HSE06 on r2SCAN geometries run on elemental silicon [Fd-3m], oxygen impurity on a silicon site at a pure-edge Lomer dislocation, Burgers vector 1/2⟨110⟩, line along ⟨110⟩, glide plane (001), core structure: 5/7 ring, one defect per 15.4 Å of line (remark: the same calculation in r2SCAN missed its lab check; the crystal between the cell's cores is strongly sheared) finished: binding energy to the dislocation (positive if they attract, charge 0) = 1.71 eV
ωB97M-V//r2SCAN+rVV10 run on (111) surface of CaF2, reaction Ca* + TMEDA(g) → Ca(TMEDA)* (TMEDA = tetramethylethylenediamine) at a top Ca atom (originally bonded to 7 F), cell area 1.52 nm² (remark: not checked against measurements) finished: reaction energy of the ligand's uptake = -1.00 eV
rev-vdW-DF2 run on α-cristobalite SiO2(101) with 4.9 single silanols per nm², band of the bend of OH bonded to Hf (one mode per cell) at the reacting site after the step Hf-O-H* + SiH(NMe2)3 → Hf-O-SiH(NMe2)2* + HNMe2 (earlier: HfCl4 binds at O-H and loses Cl as HCl, then H2O replaces the grafted group's Cl with OH, releasing HCl (three times)), 1.6 nm² cell (remark: not checked against measurements; the product may have lower forms; less sure, as it couples to atoms that were held) finished: infrared intensity (per cell, field normal to the surface) = 3.2 km/mol
optB88-vdW//rev-vdW-DF2 run on the reaction Ru(CO)3* → Ru(CO)2* + CO* on Al/Ru-terminated RuAl(110) (remark: this method puts whole depositions too far uphill) finished: reaction energy (each species adsorbed separately) = -0.30 eV
r2SCAN on r2SCAN+rVV10 geometries run on slab model of the orthorhombic Pca21 Hf0.5Zr0.5O2 (100) surface (free-standing, 6 cation layers), polar along c, Hf and Zr alternating plane by plane, 1×2 supercell, clean, 2 Nd replacing Hf and 1 missing O per 51 Å² cell, dopants placed in the subsurface cation layer of the face that had the lower vacuum level prior to doping (remark: the same calculation in r2SCAN+rVV10 missed its lab check; the doped film is only metastable; the doped film is only metastable with the dopants in the middle) finished: segregation energy from the film's middle (negative if favorable) = -0.039 eV per Nd
r2SCAN run on In on Si's site with added H near the interface of pseudomorphic Si0.75Ge0.25 on Si(001), 3.4 Å deep in Si, measured from interface 1 (remark: one site in one model; not checked against measurements) finished: binding energy (positive if bound) relative to interstitial H 6.8 Å into the Si (Fermi level at the VBM of Si0.75Ge0.25) = 0.96 eV, binding energy (positive if bound) relative to interstitial H 6.8 Å into the Si (Fermi level at mid-gap of Si0.75Ge0.25) = 0.96 eV, binding energy (positive if bound) relative to interstitial H 6.8 Å into the Si (Fermi level at the CBM of Si0.75Ge0.25) = 0.42 eV
harmonic transition-state theory on RPBE//rev-vdW-DF2 run on CH3CH(CH3)OH* → CH3C(CH3)OH* + H* on Ru(0001) precovered with 9.8 CO/nm², A = 1.02 nm² (remark: the barrier may be too high, as the path starts above the reactants' lowest state; the barrier may be too low, as DFT didn't follow the whole path; any barrier to entering the layer is left out; may be too fast, as any rise to the separated fragments isn't counted) finished: log10 of the reaction probability per collision from the gas (300 °C, if the layer doesn't block it) = -20.4
DD-PBE0 on HSE06 geometries run on monoclinic zirconium(IV) oxide, Se incorporated on the O sublattice, charge +1, spin 1/2, on the O site with 3 Zr at a mean 2.09 Å, about C1 symmetry, nucleus: O with 4 Zr at 2.14 to 2.36 Å, 2.96 Å from the atom with the most spin (remark: this charge is never the stable one) finished: isotropic ¹⁷O hyperfine coupling a = -9.15 MHz, axial ¹⁷O hyperfine coupling b (A∥ = a + 2b) = -2.73 MHz, quadrupole coupling eQVzz/h of ¹⁷O = -0.89 MHz, net spin on the atom (in its Voronoi cell) = 0.018 electrons
r2SCAN run on amorphous SiO2 (densified) containing one interstitial Ni atom, total charge +1, sample mean over the set of cells (remark: not checked against measurements; the glass is a bond-switching model) finished: barrier to migrate 10 Å from its lowest site = 0.75 eV
rev-vdW-DF2 run on cleavage of AlClI2* into AlI2* + Cl* on a D0₂₃ ZrAl3(110) slab terminated by Al finished: Al-Cl distance in the transition state (breaking bond) = 3.02 Å, magnitude of the transition state's imaginary frequency (rigid slab) = 68 cm-1, net Bader charge on the adsorbate in the transition state = -1.41 e, zero-point correction to the forward barrier = -0.01 eV
PBEsol run on a single In adatom on Zn(0001) (remark: the same calculation in r2SCAN+rVV10 missed its lab check on metal adatoms) finished: adsorption energy from the free atom (negative if bound) = -1.961 eV
CCSD(T)//ωB97X-D3(BJ) run on gaseous Si(iBu)Cl3, name: trichloro(isobutyl)silane finished: adiabatic electron affinity = 0.25 eV
r2SCAN run on gallium(III) antimonide, Si incorporated on the Sb sublattice neighboring a vacant Sb site, charge state +2 (remark: such values missed their lab check, which had only other elements; one k-point can split like atoms by about 0.3 eV) finished: initial-state Ga 2p binding-energy shift from the perfect crystal (one atom 1.8 Å from the defect's centre) = 0.62 eV, initial-state Ga 2p binding-energy shift from the perfect crystal (mean over 2 atoms 3.3 Å from the defect's centre) = 0.10 eV, initial-state Sb 3d binding-energy shift from the perfect crystal (mean over 2 atoms 3.7 Å from the defect's centre) = 0.41 eV, initial-state Ga 2p binding-energy shift from the perfect crystal (mean over 2 atoms 3.9 Å from the defect's centre) = 0.96 eV, initial-state Ga 2p binding-energy shift from the perfect crystal (one atom 4.4 Å from the defect's centre) = 0.04 eV, initial-state Sb 3d binding-energy shift from the perfect crystal (one atom 4.8 Å from the defect's centre) = 0.23 eV
r2SCAN+rVV10 run on free-standing (010) slab of monoclinic (P21/c) Hf0.5Zr0.5O2 with 5 cation layers, alternating Hf and Zr planes, bare surfaces (remark: not checked against measurements) finished: mean cation Bader charge in cation layer 1 (counted from the surface, mean of both faces) = 2.62 e, mean cation Bader charge in cation layer 2 (counted from the surface, mean of both faces) = 2.65 e, mean cation Bader charge in cation layer 3 (counted from the surface, mean of both faces) = 2.66 e
r2SCAN run on C-type yttrium sesquioxide, Al incorporated on the Y sublattice neighboring N incorporated on the O sublattice, charge state -1, at the Y site coordinated by 6 O at 2.25–2.33 Å (remark: such values missed their lab check) finished: initial-state O 1s binding-energy shift from the perfect crystal (one atom 2.3 Å from the defect's centre) = -0.15 eV, initial-state O 1s binding-energy shift from the perfect crystal (one atom 2.4 Å from the defect's centre) = -0.13 eV, initial-state O 1s binding-energy shift from the perfect crystal (one atom 2.6 Å from the defect's centre) = -0.17 eV, initial-state O 1s binding-energy shift from the perfect crystal (mean over 2 atoms 2.8 Å from the defect's centre) = -0.79 eV, initial-state O 1s binding-energy shift from the perfect crystal (mean over 2 atoms 3.6 Å from the defect's centre) = -0.30 eV, initial-state O 1s binding-energy shift from the perfect crystal (one atom 3.8 Å from the defect's centre) = -0.30 eV
LAK on r2SCAN geometries run on amorphous InGaZnO4 generated with a cooling rate of 270 K/ps, O vacancy holding one H (charge 0; as H on metal; the missing O was bonded to 1 In, 1 Ga and 1 Zn; nearest metals Ga at 1.3 Å, Zn at 2.2 Å, In at 2.3 Å, In at 3.1 Å and Ga at 3.5 Å) (remark: not checked against measurements; a learned potential made the glass; it may ionize in a larger cell; this form is never the stable one in HSE06) finished: standard deviation of the whole ESR pattern from In, Ga and H hyperfine splittings = 74.3 mT, standard deviation of the whole ESR pattern from In, Ga and H hyperfine splittings (without the nucleus that adds most) = 28.1 mT, participation ratio of the spin (as a share of a cell of about 170 atoms) = 0.042
PBEsol on HSE06 geometries run on rutile GeO2 [P42/mnm], F on O's site next to a vacancy of O, charge 0, spin 1/2, about C2v symmetry, nucleus: O with 3 Ge at 1.85 to 1.87 Å, 1.87 Å from the atom with the most spin, mean of 2 alike finished: isotropic ¹⁷O hyperfine coupling a = -50.7 MHz, axial ¹⁷O hyperfine coupling b (A∥ = a + 2b) = -7.50 MHz, quadrupole coupling eQVzz/h of ¹⁷O = 7.26 MHz, net spin on the atom (in its Voronoi cell) = 0.049 electrons
HSE06 on r2SCAN+rVV10 geometries run on bilayer of BiTeCl (Te-Bi-Cl from the bottom) in AbC BcA stacking, stacking sequence read from the bottom up, capital letters denote anions (remark: not checked against measurements) finished: calculated band gap = 1.51 eV
RPBE run on Ta solute atom at the Σ3 (112) symmetric tilt grain boundary about [1-10] in fcc Ir, areal solute density 1/0.72 nm⁻² (remark: only its sign in r2SCAN was checked against measurements) finished: Rice-Wang change in the work of separation per solute atom (negative if embrittling) (solute at its most stable site on either fracture surface) = -0.35 eV
r2SCAN+rVV10 run on a shorted capacitor of wurtzite Zn0.67Mg0.33O (0001) between Si-ended CoSi2(111) electrodes, 8 cation planes thick, ordered alloy with zigzag chains of the rarer cation, fluorite-type CoSi2 strained to fit the film, single domain (remark: the same calculation in HSE06 missed its lab check; an electrode reconstructed; an interface reacted; a band edge is near the Fermi level in r2SCAN+rVV10, so carriers may spill into the film) finished: electron barrier (interface that the polarization points away from) = -0.27 eV, electron barrier (interface that the polarization points toward) = 0.16 eV, hole barrier (interface that the polarization points away from) = 2.40 eV, hole barrier (interface that the polarization points toward) = 1.98 eV
r2SCAN+rVV10 run on NH-terminated TiN(111) (1 ML of NH on the sites of the next N layer), Cl atom (in BCl2; bonded to B; accepting 2 H bonds from N; one of 2 alike) of the adsorbed product of the step N-H* + BCl3 → N-BCl2* + HCl, adsorbed at a surface density of 1.08 × 10¹⁴ per cm² (remark: an idealized termination; the product may have lower forms) finished: bond length Cl-B = 1.82 Å, shortest hydrogen-bond length from H to its acceptor (accepted from N) = 2.45 Å, height above the adsorbate-free surface's top heavy atom = 2.6 Å
rev-vdW-DF2//r2SCAN+rVV10 run on β-Si3N4(0001) with surface group densities of 6.0 nm⁻² for OH and 6.0 nm⁻² for NH, etch step (*N)2(*NH)SiF + HF(g) → (*N)2SiF2···*NH2 (HF adding across the Si-N back bond (to *NH), with a neighbouring group of the surface as the proton's relay), in-plane cell area of 1.50 nm² (remark: r2SCAN+rVV10 missed its lab check on barriers; the surface is metastable, as it has a lower form) finished: activation barrier (from the adsorbed state) = 1.24 eV
r2SCAN run on amorphous In-Ga-Zn oxide (In:Ga:Zn = 5:1:6), Ga atom (bonded to 5 O; 3.13 Å from the defect) at interstitial H (charge -1; as H on metal; nearest metals In at 1.8 Å, In at 1.9 Å, In at 2.8 Å, Ga at 3.1 Å and In at 3.5 Å) (remark: such values missed their lab check; a learned potential made the glass; usually not the lowest form at this charge; includes a lasting rearrangement of the glass) finished: quadrupole coupling C_Q of ⁷¹Ga = -8.9 MHz, field-gradient asymmetry η = 0.74
r2SCAN molecular dynamics run on bare C54-TiSi2(001), recoil ejection of Si from the surface, kick 25° from the outward normal at a random open azimuth to the Si atom, which has 4 Si-Ti and 3 Si-Si bonds to the surface and is outermost, 1.57 nm² cell at 0 K (remark: not checked against measurements) finished: outward kinetic energy left to the Si once it has escaped (estimated after a recoil of 8.072 eV) = 0.35 eV, outward kinetic energy left to the Si once it has escaped (estimated after a recoil of 8.703 eV) = 0.98 eV
RPBE//r2SCAN+rVV10 run on CoCl2(10-14) with one added CoCl2 unit, ligand transfer Cl* + HCOOH → HCOO* + HCl, which hands HCOO to the added Co atom (originally bonded to 4 Cl), 1.49 nm² cell (remark: r2SCAN+rVV10 missed its lab check on barriers; a lower path may exist; the saddle may be that of another motion) finished: activation barrier (from the adsorbed state) = 1.13 eV, transition-state energy (relative to the separated reactants) = 0.50 eV, reverse barrier (from an intermediate) = 0.26 eV, overall barrier (largest rise from any state to a later one, desorption included) = 1.15 eV
PBEsol run on antipolar orthorhombic (Pbca) HfO2 doped with 6.25 cat.% Gd, charge-compensated by oxygen vacancies on 1.56% of the O sites, coherent with the (111) plane of the polar phase at -3% biaxial strain, in its own most stable orientation, one SQS supercell (Hf30Gd2O63) (remark: not checked against measurements) finished: shortest edge of the pseudocubic cell = 4.978 Å, middle edge of the pseudocubic cell = 5.024 Å, longest edge of the pseudocubic cell = 5.166 Å
r2SCAN run on NbC [Fm-3m], Ge on C's site, rich limits set by the pure elements or spontaneous vacancies, ignoring other compounds (remark: not checked against measurements) finished: solution energy (Nb-rich, Ge from bulk Ge) = 3.66 eV, solution energy (C-rich, Ge from bulk Ge) = 3.73 eV
ωB97M-V/SMD//B3LYP-D4 run on the aqueous cleavage of the Si-H bond of SiH(CH3)2-H (a cluster model of hydrogen-rich SiC or SiCO) by HF, 3 further explicit waters, etchant at 1 mol/L, direct path with no adduct (remark: this method missed its lab check) finished: gas-phase electronic part of the Gibbs energy barrier at 25 °C = 109.1 kJ/mol, continuum solvation part of the Gibbs energy barrier at 25 °C = -47.8 kJ/mol, zero-point part of the Gibbs energy barrier at 25 °C = -1.2 kJ/mol, thermal enthalpy part of the Gibbs energy barrier at 25 °C = -1.0 kJ/mol, entropic (-TΔS) part of the Gibbs energy barrier at 25 °C = 48.0 kJ/mol
r2SCAN run on beta-gallium sesquioxide [C2/m], Zr incorporated on the Ga sublattice neighboring a vacant O site, on the 6-fold O-coordinated Ga site (mean Ga–O 2.00 Å) and the 4-fold Ga-coordinated O site (mean O–Ga 2.01 Å), magnetic moment 1 μB in the +2 charge state and 0 μB in the +1 state, metastable configuration for charges +2 and +1 (remark: one charge is never the lowest (negative U); the pair isn't bound at some charges; such barriers missed their lab check, and real ones can be far lower) finished: classical capture barrier from the configuration-coordinate curves (electron capture at charge +2) = 0.06 eV, Marcus capture barrier (electron capture at charge +2) = 0.05 eV
BEEF-vdW on rev-vdW-DF2 geometries run on clean Ta(110) single-crystal surface, ordered monolayer of the carboxylic acid C7H5F9O2 (R-COOH → RCOO* + ½ H2, R = 1H,1H,2H,2H-perfluorohexyl), Γ = 3.26 molecules nm⁻², 1/cell (remark: not checked against measurements; a carboxylate has bent over, and binds through its carbon too) finished: reaction energy per molecule (from the uncoated surface and the gas, negative if favourable) = -3.69 eV
ωB97M-V//ωB97X-D3(BJ) run on CpNiNO + N2H4 → Ni(NH2NH)(NO) + CpH (gas phase) (remark: spin-contaminated) finished: Eckart tunneling factor at the highest transition state (100 °C) = 1.2, Eckart tunneling factor at the highest transition state (200 °C) = 1.1, Eckart tunneling factor at the highest transition state (300 °C) = 1.1, Eckart tunneling factor at the highest transition state (400 °C) = 1.1
r2SCAN run on zirconium [P6_3/mmc], substitutional Mn (remark: not checked against measurements) finished: solution energy (against bulk Mn) = 0.19 eV